DFT results

PBEsol on HSE06 geometries predicts that the complex formed by In-site Ga and In-site Mg in cubic indium(III) oxide (charge 0, spin 1/2, on the In site with 6 O at a mean 2.18 Å and the In site with 6 O at a mean 2.19 Å, about C1 symmetry, nucleus: In with 6 O at 2.11 to 2.33 Å, 2.33 Å from the atom with the most spin) (remark: a lower, rearranged state exists) has a ¹¹⁵In nuclear quadrupole coupling constant of 166 MHz and a net spin within the atom's Voronoi cell of -0.004 electrons.